DFT results

According to r²SCAN, Al2 As1 In2 P1 Sb2 (No. 42) (uniaxially strained by +1% along [100]) (remark: without LO-TO splitting) has a highest Γ-point phonon frequency of 353 cm^-1.